Computed values

crystal & space group & case & functional & remark & result \\
\hline
Na$_{3}$Ag$_{2}$F$_{5}$ & Immm & -1% strain applied along the [001] axis & PET-MAD-S 1.6 (machine-learned potential) & - & strain energy E$_{s}$ 0.176 meV per atom; longitudinal stress in uniaxial tension (+) or compression (−) -0.428 GPa \\
Sc$_{3}$Al$_{2}$N$_{5}$ & I4/mmm & [110]–[001] shear strain: +1.12% & CHGNet 0.3.0 (machine-learned potential) & - & strain energy E$_{s}$ -0.373 meV per atom; shear component of the stress tensor 0.808 GPa \\
Cu2InScO4 & P-3m1 & +1.5% biaxial strain in the (11-20) plane, other dimensions held & PET-OMat-S (machine-learned potential) & - & strain energy E$_{s}$ 6.472 meV per atom; mean in-plane normal stress in the tension-positive convention 4.896 GPa \\
tetragonal perovskite BaTiO$_{3}$ & - & -3% [001] uniaxial strain, lateral dimensions fixed & rigid-ion Morse (force field) & doubtful & strain energy E$_{s}$ 8.989 meV per atom; longitudinal stress in uniaxial tension (+) or compression (−) -7.888 GPa \\